| Crystal | Symmetry | System | Method | Remark | Result |
|---|---|---|---|---|---|
| tetragonal SrHfO3 | I4/mcm | (110) surface, ending in Sr2O2 over O, from the bulk band edges | HSE06 hybrid DFT | - | ionization potential (IP) 5.3 eV |
| Co2MnAl | Fm-3m | (110) surface, ending in Co2MnAl over Co2MnAl | r2SCAN meta-GGA | - | Δz of surface Co (positive away from the slab center) 0.07 Å; Δz of surface Mn (positive away from the slab center) -0.05 Å; Δz of surface Al (positive away from the slab center) -0.06 Å |
| Mg4TiN4 | P-1 | interstitial Mg | r²SCAN with HSE06 band edges | further charges may be stable | E_ZPL (hole capture, initial charge +1) 1.92 eV; Franck–Condon shift for hole capture at charge +1 0.60 eV; mean phonon energy Eph for capture of a hole by the +1 charge state 62 meV; HR factor S, lower limit (h⁺ capture, charge state +1) 9.8; crossing-point barrier for nonradiative multiphonon hole capture by the center in charge state +1 0.71 eV; vertical emission energy for radiative hole capture by the +1 state 1.31 eV |
| TbErAg₂Se₄ | Cmm2 | Zr-for-Er substitution (Zr_{Er}) | r²SCAN with HSE06 band edges | further charges may be stable; 4f levels left out | trap level Et − Ev (0/1+) 1.21 eV; trap depth Ec − Et (0/1+) 0.61 eV |
| columbite-type NiNb₂O₆ | - | - | r²SCAN+U | - | nearest-neighbour bond length d(Nb–O) 1.81 Å; nearest-neighbour bond length d(Ni–O) 2.04 Å |
| PdP₃ | Im3̄ | neutral Pd vacancy (V_{Pd}), Pd-rich growth conditions | r2SCAN meta-GGA | - | unrelaxed defect formation energy 2.74 eV; change in net magnetic moment 0.0 μ_B |
| (101) TiAu₂ surface | I4/mmm | terminated by a half-occupied layer of Au, with Au beneath | r2SCAN meta-GGA | - | vacuum work function 4.7 eV |
| Ag₂GeMgO₄ | I4̄ | Nd substitutional on Ag, direct coordinates 0 0.5 0.25, Wyckoff symbol 2c | HSE06 hybrid DFT | further charges may be stable; 4f levels left out | trap level Et − Ev (1+/2+) 1.79 eV; trap depth Ec − Et (1+/2+) 0.19 eV; trap level Et − Ev (0/1+) 1.93 eV; trap depth Ec − Et (0/1+) 0.05 eV |
| Tm(NO3)3 | P21/c | (100) surface, ending in O over O and N | r²SCAN+rVV10 | - | surface energy 0.1 J/m2 |
| (110) CsSbO₂ surface | C2/c | Cs-terminated, with O beneath, from the bulk band edges | r2SCAN meta-GGA | - | CBM depth below vacuum 0.5 eV |
| (101̄1) Na₂MgSn surface | P6₃/mmc | Na-terminated, with NaMg beneath, from the bulk band edges | HSE06 hybrid DFT | - | ionization potential (IP) 2.9 eV |
| cubic ZnSe | - | Fe-for-Zn substitution (Fe_{Zn}) | DD-RSH-CAM | - | zero-phonon line for electron capture in charge state +1 2.44 eV; lattice relaxation energy for electron capture by the +1 charge state 0.13 eV; peak photon energy emitted if electron capture by the +1 charge state is radiative 2.31 eV; spectral width of the emission at room temperature (e⁻ capture, initial q = +1) 0.20 eV |